Calculated properties

r2SCAN ΔSCF on r2SCAN+rVV10 geometries gives a surface O atom (bonded to 4 La; 0.9 Å below the adsorbate-free surface's top heavy atom) beside reacted HBr (split into Br (on La) and H (on O)) on bare h-La2O3(0001) (areal coverage of 0.83 per square nanometer) (remark: its lab check passed, but had no case like this; the substrate's O line converged slowly; other products may be lower) an O 1s initial-state shift vs. the substrate line of -0.28 eV.

r2SCAN ΔSCF on r2SCAN+rVV10 geometries gives an O atom (in C5H5FeO3; bonded to 2 O) of the adsorbed product of the step O-Fe(C5H5)* + O3 → O-Fe(C5H5O3)* (earlier: FeCp2 binds at O-H and loses Cp as CpH) on α-cristobalite SiO2(101) with 4.9 single silanols per nm² (coverage 0.61 per nm²) (remark: not checked against measurements; the product may have lower forms) an initial-state part of the O 1s shift (relative to O bonded to 2 O in gaseous O3) of -4.86 eV.